Relaxed structures from a DFT study of the etch step (*Si)(*SiH)2Si• + IF5(g) → (*Si)(*SiH)2SiF + IF4(g) (the dangling bond taking F from IF5) on Si(110), with one H on each top Si atom

They can include metastable forms, forms that only their symmetry keeps from distorting, and reference structures, such as a clean host or a free molecule. Many lattices were held, and may come from another functional. Learned potentials proposed many of the starting structures, and made any amorphous part.

A slab (5 F, 23 H, 1 I and 60 Si atoms, net moment 1 μB), relaxed in r2SCAN+rVV10 with the first 24 atoms held:
89
Lattice="11.531 0 0 0 10.8715 0 0 0 27.5" pbc="T T F"
H 0 0.874 6
H 3.844 0.874 6
H 7.687 0.874 6
H 1.922 3.203 6
H 5.766 3.203 6
H 9.609 3.203 6
H 0 6.309 6
H 3.844 6.309 6
H 7.687 6.309 6
H 1.922 8.639 6
H 5.766 8.639 6
H 9.609 8.639 6
Si 0 0 7.214
Si 3.844 0 7.214
Si 7.687 0 7.214
Si 1.922 4.077 7.214
Si 5.766 4.077 7.214
Si 9.609 4.077 7.214
Si 0 5.436 7.214
Si 3.844 5.436 7.214
Si 7.687 5.436 7.214
Si 1.922 9.513 7.214
Si 5.766 9.513 7.214
Si 9.609 9.513 7.214
Si 0 1.361 9.124
Si 3.844 1.36 9.125
Si 7.687 1.36 9.125
Si 1.922 2.719 9.127
Si 5.765 2.717 9.121
Si 9.609 2.718 9.124
Si 0 6.796 9.125
Si 3.844 6.794 9.129
Si 7.686 6.795 9.128
Si 1.922 8.153 9.126
Si 5.765 8.153 9.127
Si 9.609 8.153 9.126
Si 0.001 0.003 11.041
Si 1.922 4.08 11.043
Si 5.766 4.076 11.038
Si 9.61 4.08 11.038
Si 0 5.438 11.044
Si 3.845 5.436 11.05
Si 7.687 5.436 11.047
Si 1.921 9.515 11.041
Si 5.766 9.511 11.046
Si 9.611 9.516 11.041
Si 3.844 10.87 11.042
Si 7.687 10.87 11.041
Si -0.001 1.363 12.959
Si 3.841 1.357 12.959
Si 7.692 1.357 12.957
Si 1.922 2.719 12.959
Si 5.767 2.706 12.954
Si 9.609 2.721 12.953
Si -0.001 6.8 12.962
Si 3.842 6.8 12.967
Si 7.694 6.797 12.965
Si 1.92 8.16 12.961
Si 5.769 8.152 12.969
Si 9.612 8.161 12.961
Si 5.766 4.115 14.802
Si 7.688 0.001 14.873
Si 1.918 4.085 14.869
Si 9.611 4.078 14.867
Si 3.844 5.42 14.877
Si 7.69 5.421 14.875
Si 11.527 5.427 14.868
Si 1.921 9.528 14.87
Si 5.769 9.527 14.873
Si 9.609 9.528 14.871
Si -0.001 10.869 14.87
Si 3.845 10.867 14.871
H 3.849 0.875 16.081
H 7.684 0.883 16.08
H 11.529 0.871 16.083
H 1.912 3.21 16.081
H 9.623 3.18 16.059
H 3.868 6.28 16.099
H 7.667 6.289 16.09
H 11.525 6.293 16.087
H 1.919 8.654 16.083
H 5.77 8.658 16.089
H 9.611 8.654 16.084
F 7.007 3.43 17.682
F 8.968 4.739 18.322
F 8.845 2.102 18.583
I 7.866 3.551 19.288
F 6.643 4.962 19.544
F 6.518 2.342 19.814

A slab (5 F, 23 H, 1 I and 60 Si atoms, net moment 1 μB), relaxed in r2SCAN+rVV10 with the first 24 atoms held:
89
Lattice="11.531 0 0 0 10.8715 0 0 0 27.5" pbc="T T F"
H 0 0.874 6
H 3.844 0.874 6
H 7.687 0.874 6
H 1.922 3.203 6
H 5.766 3.203 6
H 9.609 3.203 6
H 0 6.309 6
H 3.844 6.309 6
H 7.687 6.309 6
H 1.922 8.639 6
H 5.766 8.639 6
H 9.609 8.639 6
Si 0 0 7.214
Si 3.844 0 7.214
Si 7.687 0 7.214
Si 1.922 4.077 7.214
Si 5.766 4.077 7.214
Si 9.609 4.077 7.214
Si 0 5.436 7.214
Si 3.844 5.436 7.214
Si 7.687 5.436 7.214
Si 1.922 9.513 7.214
Si 5.766 9.513 7.214
Si 9.609 9.513 7.214
Si 0 1.363 9.123
Si 3.844 1.36 9.125
Si 7.686 1.36 9.126
Si 1.923 2.719 9.127
Si 5.765 2.718 9.12
Si 9.608 2.719 9.127
Si 0 6.795 9.126
Si 3.844 6.794 9.129
Si 7.687 6.794 9.129
Si 1.922 8.152 9.126
Si 5.766 8.153 9.128
Si 9.61 8.153 9.126
Si 0.001 0.005 11.04
Si 3.844 0 11.042
Si 7.687 0 11.044
Si 1.922 4.079 11.043
Si 5.765 4.074 11.038
Si 9.608 4.08 11.044
Si 0 5.437 11.044
Si 1.921 9.516 11.04
Si 5.765 9.511 11.048
Si 9.611 9.517 11.039
Si 3.845 5.435 11.05
Si 7.684 5.435 11.05
Si 0.002 1.363 12.958
Si 3.84 1.358 12.96
Si 7.69 1.358 12.963
Si 1.923 2.723 12.962
Si 5.765 2.708 12.956
Si 9.61 2.72 12.962
Si 0 6.799 12.962
Si 3.837 6.797 12.969
Si 7.691 6.799 12.966
Si 1.918 8.16 12.96
Si 5.763 8.151 12.971
Si 9.611 8.16 12.958
Si 5.768 4.124 14.799
Si 1.922 4.08 14.878
Si 9.615 4.085 14.873
Si 0.005 5.428 14.87
Si 3.842 5.423 14.884
Si 7.693 5.425 14.88
Si 1.917 9.526 14.87
Si 5.761 9.526 14.875
Si 9.607 9.526 14.868
Si 3.839 10.868 14.872
Si 7.684 10.866 14.874
Si 11.528 10.868 14.867
H 3.838 0.874 16.081
H 7.682 0.869 16.088
H 11.519 0.873 16.077
H 1.908 3.197 16.082
H 9.62 3.211 16.085
H 0.005 6.298 16.085
H 3.865 6.289 16.1
H 7.671 6.29 16.097
H 1.913 8.65 16.08
H 9.613 8.65 16.079
H 5.762 8.658 16.091
F 4.516 3.239 17.71
F 2.611 1.938 18.518
F 2.675 4.583 18.587
I 3.72 3.213 19.353
F 4.988 1.853 19.663
F 5.051 4.493 19.732

A slab (5 F, 23 H, 1 I and 60 Si atoms, net moment 1 μB), relaxed in r2SCAN+rVV10 with the first 24 atoms held:
89
Lattice="11.531 0 0 0 10.8715 0 0 0 27.5" pbc="T T F"
H 0 0.874 6
H 3.844 0.874 6
H 7.687 0.874 6
H 1.922 3.203 6
H 5.766 3.203 6
H 9.609 3.203 6
H 0 6.309 6
H 3.844 6.309 6
H 7.687 6.309 6
H 1.922 8.639 6
H 5.766 8.639 6
H 9.609 8.639 6
Si 0 0 7.214
Si 3.844 0 7.214
Si 7.687 0 7.214
Si 1.922 4.077 7.214
Si 5.766 4.077 7.214
Si 9.609 4.077 7.214
Si 0 5.436 7.214
Si 3.844 5.436 7.214
Si 7.687 5.436 7.214
Si 1.922 9.513 7.214
Si 5.766 9.513 7.214
Si 9.609 9.513 7.214
Si 0.002 1.353 9.13
Si 3.844 1.355 9.129
Si 7.689 1.355 9.13
Si 1.922 2.718 9.124
Si 5.767 2.716 9.12
Si 9.611 2.718 9.129
Si 0 6.794 9.128
Si 3.843 6.796 9.127
Si 7.689 6.796 9.127
Si 1.922 8.158 9.13
Si 5.766 8.157 9.127
Si 9.61 8.158 9.128
Si 1.923 4.073 11.04
Si 5.766 4.082 11.028
Si 9.612 4.073 11.048
Si 0.003 5.441 11.048
Si 3.842 5.441 11.045
Si 7.691 5.44 11.045
Si 9.611 9.511 11.05
Si 0.005 0 11.054
Si 3.844 0.003 11.05
Si 7.686 0.002 11.054
Si 1.928 9.502 11.058
Si 5.764 9.506 11.053
Si 5.762 2.728 12.939
Si 0.006 1.358 12.973
Si 3.841 1.359 12.971
Si 7.685 1.359 12.975
Si 1.923 2.733 12.964
Si 9.611 2.72 12.969
Si 0.006 6.794 12.97
Si 3.852 6.753 12.993
Si 7.688 6.793 12.966
Si 1.938 8.146 12.982
Si 5.758 8.146 12.971
Si 9.614 8.158 12.968
Si 1.913 4.067 14.896
Si 5.779 4.083 14.86
Si 9.617 4.084 14.88
Si 0.006 5.427 14.874
Si 3.837 5.406 14.944
Si 7.699 5.433 14.884
Si 1.93 9.524 14.889
Si 5.767 9.515 14.878
Si 9.615 9.526 14.876
Si 0.008 10.869 14.888
Si 3.852 10.867 14.884
Si 7.687 10.862 14.886
H 0.011 0.869 16.098
H 3.867 0.874 16.091
H 7.69 0.856 16.1
F 5.891 3.014 16.067
H 1.838 3.142 16.056
H 9.619 3.206 16.086
H 0 6.305 16.081
H 7.697 6.313 16.089
H 3.843 6.366 16.078
H 5.766 8.627 16.077
H 9.612 8.646 16.082
H 1.928 8.65 16.098
F 3.831 4.233 17.538
F 2.294 1.885 18.09
I 4.082 2.563 18.659
F 5.883 3.165 19.133
F 4.375 0.919 19.661

A slab (5 F, 23 H, 1 I and 60 Si atoms, net moment 1 μB), relaxed in r2SCAN+rVV10 with the first 24 atoms held:
89
Lattice="11.531 0 0 0 10.8715 0 0 0 27.5" pbc="T T F"
H 0 0.874 6
H 3.844 0.874 6
H 7.687 0.874 6
H 1.922 3.203 6
H 5.766 3.203 6
H 9.609 3.203 6
H 0 6.309 6
H 3.844 6.309 6
H 7.687 6.309 6
H 1.922 8.639 6
H 5.766 8.639 6
H 9.609 8.639 6
Si 0 0 7.214
Si 3.844 0 7.214
Si 7.687 0 7.214
Si 1.922 4.077 7.214
Si 5.766 4.077 7.214
Si 9.609 4.077 7.214
Si 0 5.436 7.214
Si 3.844 5.436 7.214
Si 7.687 5.436 7.214
Si 1.922 9.513 7.214
Si 5.766 9.513 7.214
Si 9.609 9.513 7.214
Si 0 1.36 9.127
Si 3.843 1.36 9.124
Si 7.688 1.36 9.123
Si 1.922 2.719 9.127
Si 5.766 2.715 9.118
Si 9.61 2.719 9.127
Si 0 6.796 9.125
Si 3.843 6.795 9.128
Si 7.687 6.796 9.128
Si 1.921 8.153 9.127
Si 5.765 8.153 9.128
Si 9.61 8.153 9.127
Si 0 0.003 11.046
Si 1.92 4.08 11.044
Si 5.765 4.083 11.029
Si 9.611 4.081 11.044
Si 0 5.441 11.044
Si 1.921 9.513 11.044
Si 5.766 9.509 11.049
Si 9.611 9.514 11.043
Si 3.844 10.869 11.038
Si 7.688 10.869 11.037
Si 3.842 5.438 11.051
Si 7.688 5.438 11.05
Si 5.766 2.698 12.935
Si 0 1.36 12.966
Si 3.836 1.356 12.952
Si 7.695 1.357 12.951
Si 1.92 2.722 12.961
Si 9.611 2.722 12.96
Si 0.001 6.8 12.963
Si 3.842 6.803 12.969
Si 7.69 6.803 12.967
Si 1.919 8.164 12.97
Si 5.766 8.16 12.982
Si 9.614 8.163 12.968
Si 5.767 4.146 14.752
Si 0 0.001 14.882
Si 3.843 0.003 14.867
Si 7.69 0.002 14.864
Si 1.914 4.079 14.879
Si 9.617 4.08 14.877
Si 0 5.433 14.872
Si 3.831 5.426 14.886
Si 7.702 5.429 14.883
Si 1.922 9.532 14.882
Si 5.766 9.536 14.891
Si 9.61 9.53 14.88
H 3.831 0.904 16.06
H 7.704 0.904 16.056
H 11.53 0.879 16.09
H 1.91 3.206 16.089
H 9.618 3.206 16.087
H 3.873 6.285 16.104
H 7.66 6.288 16.102
H 11.529 6.312 16.079
H 1.934 8.661 16.095
H 5.767 8.67 16.106
H 9.597 8.66 16.093
I 5.828 2.706 17.875
F 7.708 2.714 18.138
F 3.944 2.789 18.088
F 5.861 4.583 18.114
F 5.78 0.818 18.164
F 5.803 2.732 19.704

A slab (5 F, 23 H, 1 I and 60 Si atoms, net moment 1 μB), relaxed in r2SCAN+rVV10 with the first 24 atoms held:
89
Lattice="11.531 0 0 0 10.8715 0 0 0 27.5" pbc="T T F"
H 0 0.874 6
H 3.844 0.874 6
H 7.687 0.874 6
H 1.922 3.203 6
H 5.766 3.203 6
H 9.609 3.203 6
H 0 6.309 6
H 3.844 6.309 6
H 7.687 6.309 6
H 1.922 8.639 6
H 5.766 8.639 6
H 9.609 8.639 6
Si 0 0 7.214
Si 3.844 0 7.214
Si 7.687 0 7.214
Si 1.922 4.077 7.214
Si 5.766 4.077 7.214
Si 9.609 4.077 7.214
Si 0 5.436 7.214
Si 3.844 5.436 7.214
Si 7.687 5.436 7.214
Si 1.922 9.513 7.214
Si 5.766 9.513 7.214
Si 9.609 9.513 7.214
Si 0 1.361 9.126
Si 3.843 1.36 9.124
Si 7.689 1.36 9.123
Si 1.922 2.719 9.127
Si 5.766 2.715 9.118
Si 9.609 2.719 9.127
Si 0 6.796 9.125
Si 3.843 6.796 9.128
Si 7.687 6.795 9.129
Si 1.921 8.153 9.127
Si 5.765 8.153 9.128
Si 9.61 8.153 9.127
Si 0 0.002 11.044
Si 1.92 4.081 11.044
Si 5.766 4.083 11.029
Si 9.611 4.081 11.044
Si 0 5.441 11.045
Si 3.843 5.439 11.049
Si 1.92 9.513 11.043
Si 9.61 9.512 11.043
Si 3.844 10.867 11.036
Si 7.688 10.868 11.036
Si 7.688 5.439 11.052
Si 5.767 9.508 11.05
Si 3.837 1.358 12.947
Si 7.696 1.356 12.95
Si 5.767 2.699 12.932
Si 0 1.36 12.963
Si 1.92 2.722 12.959
Si 9.611 2.721 12.959
Si 0.001 6.799 12.965
Si 3.842 6.805 12.966
Si 7.69 6.799 12.974
Si 1.919 8.164 12.968
Si 5.767 8.159 12.983
Si 9.613 8.161 12.969
Si 5.763 4.142 14.753
Si 0 0.002 14.879
Si 3.844 0.003 14.859
Si 7.691 0.003 14.865
Si 1.916 4.08 14.876
Si 9.618 4.073 14.88
Si -0.001 5.429 14.872
Si 3.831 5.429 14.879
Si 7.701 5.419 14.891
Si 1.922 9.534 14.879
Si 5.768 9.537 14.891
Si 9.611 9.531 14.878
H -0.001 0.881 16.086
H 3.829 0.906 16.053
H 7.705 0.905 16.057
H 1.921 3.207 16.088
H 9.63 3.196 16.087
H -0.001 6.303 16.084
H 3.873 6.287 16.099
H 7.657 6.275 16.112
H 1.937 8.666 16.095
H 5.764 8.674 16.109
H 9.601 8.659 16.091
I 5.616 2.678 17.892
F 7.501 2.883 17.944
F 5.48 4.554 18.101
F 5.82 0.807 18.201
F 3.77 2.566 18.323
F 5.798 2.745 19.71

A slab (5 F, 23 H, 1 I and 60 Si atoms, net moment 1 μB), relaxed in r2SCAN+rVV10 with the first 24 atoms held:
89
Lattice="11.531 0 0 0 10.8715 0 0 0 27.5" pbc="T T F"
H 0 0.874 6
H 3.844 0.874 6
H 7.687 0.874 6
H 1.922 3.203 6
H 5.766 3.203 6
H 9.609 3.203 6
H 0 6.309 6
H 3.844 6.309 6
H 7.687 6.309 6
H 1.922 8.639 6
H 5.766 8.639 6
H 9.609 8.639 6
Si 0 0 7.214
Si 3.844 0 7.214
Si 7.687 0 7.214
Si 1.922 4.077 7.214
Si 5.766 4.077 7.214
Si 9.609 4.077 7.214
Si 0 5.436 7.214
Si 3.844 5.436 7.214
Si 7.687 5.436 7.214
Si 1.922 9.513 7.214
Si 5.766 9.513 7.214
Si 9.609 9.513 7.214
Si 0 1.36 9.126
Si 3.843 1.36 9.123
Si 7.689 1.359 9.124
Si 1.921 2.719 9.127
Si 5.766 2.714 9.117
Si 9.61 2.719 9.127
Si 0 6.795 9.125
Si 3.843 6.796 9.127
Si 7.688 6.795 9.128
Si 1.92 8.153 9.127
Si 5.765 8.152 9.128
Si 9.61 8.153 9.127
Si 0 0.001 11.044
Si 1.92 4.08 11.044
Si 5.766 4.082 11.026
Si 9.611 4.08 11.044
Si 0 5.44 11.045
Si 3.843 5.437 11.048
Si 7.688 5.437 11.05
Si 1.92 9.512 11.043
Si 5.766 9.508 11.048
Si 9.61 9.511 11.044
Si 3.843 10.867 11.036
Si 7.688 10.867 11.036
Si 3.837 1.356 12.948
Si 7.695 1.356 12.949
Si 5.766 2.697 12.929
Si 0 1.358 12.964
Si 1.92 2.72 12.96
Si 9.611 2.72 12.96
Si -0.001 6.798 12.965
Si 3.842 6.802 12.966
Si 7.689 6.8 12.969
Si 1.918 8.161 12.968
Si 5.766 8.159 12.98
Si 9.612 8.161 12.971
Si 5.763 4.141 14.747
Si 3.842 0.002 14.861
Si 7.688 0.004 14.864
Si 1.914 4.076 14.878
Si 9.616 4.074 14.879
Si 3.829 5.425 14.881
Si 7.7 5.421 14.885
Si 11.53 5.428 14.872
Si 1.922 9.529 14.879
Si 5.766 9.536 14.888
Si 9.609 9.532 14.881
Si 0.001 10.87 14.878
H 0.002 0.877 16.085
H 3.829 0.903 16.054
H 7.698 0.906 16.057
H 1.917 3.206 16.09
H 9.616 3.203 16.09
H 3.872 6.281 16.102
H 7.658 6.277 16.106
H 11.528 6.304 16.082
H 1.938 8.66 16.093
H 5.765 8.673 16.105
H 9.593 8.664 16.096
I 5.709 2.693 17.884
F 3.829 2.673 18.146
F 7.589 2.815 18.101
F 5.641 4.575 18.075
F 5.792 0.815 18.22
F 5.728 2.765 19.711
